{"compound": "La2AlInSe4", "space_group": "Pm", "method": "PET-OMat-S (machine-learned potential)", "energy relative to the composition-weighted average of LaInSe₂ and LaAlSe₂ in their Pmc21 forms [meV atom⁻¹]": 10.02}
{"compound": "La₄AlIn₃Se₈", "space_group": "Cm", "method": "TM", "remark": "doubtful: it includes the strain energy of another functional's geometry", "energy relative to the composition-weighted average of LaInSe₂ and LaAlSe₂ in their Pmc21 forms [meV atom⁻¹]": 2.718}